First-principles data

ordered Mg0.25Cd0.5Hg0.25Te (No. 6), Ag-for-Mg substitution, sublattice concentration 1/4
functional: PET-OMat-S (machine-learned potential)
ΔE_sub: 1.74 eV

Ti2Ag (No. 139), Bi-for-Ag substitution, sublattice concentration 1/9
functional: HSE06
ΔE_sub: -0.03 eV

In3Ga3SSe5, Ge substituting for Ga (next to 1 In, 2 S and 1 Se) in a sheet, 1 in 9
functional: PET-OMat-S (machine-learned potential)
ΔE_sub: 1.14 eV

Rh3Bi2S2 (No. 199), P-for-S substitution, sublattice concentration 1/8
functional: r2SCAN
ΔE_sub: 0.42 eV

monoclinic LaTaO4, Sr-for-La substitution, sublattice concentration 1/4
functional: r2SCAN
ΔE_sub: 4.18 eV

famatinite-type Cu3AsSe4, N-for-Se substitution, sublattice concentration 1/16
functional: r2SCAN
ΔE_sub: 1.80 eV

wurtzite-stannite Ag2HgSnSe4, Sb-for-Ag substitution, sublattice concentration 1/8
functional: r2SCAN+D3(BJ)
remark: doubtful
ΔE_sub: 1.10 eV

ScInAlN3 (No. 156), Hg-for-In substitution (site 1 of 2), sublattice concentration 1/6
functional: r2SCAN
ΔE_sub: 3.79 eV

TaPd3 (P21/m), Cu substituting for Pd (site 4 of 4), 1 in 24
functional: r2SCAN
ΔE_sub: 0.75 eV

InGa7P5As3 (Pm), Si substituting for Ga (site 2 of 7), 1 in 28
functional: HSE06
remark: doubtful: it includes the strain energy of another functional's geometry
ΔE_sub: 1.92 eV

zinc-blende GaSb (F-43m), P substituting for Sb, 1 in 16
functional: LAK
remark: doubtful: it includes the strain energy of another functional's geometry
ΔE_sub: -0.12 eV

HfWSi (No. 62), In-for-Si substitution, sublattice concentration 1/8
functional: LDA
remark: doubtful: it includes the strain energy of another functional's geometry
ΔE_sub: 2.75 eV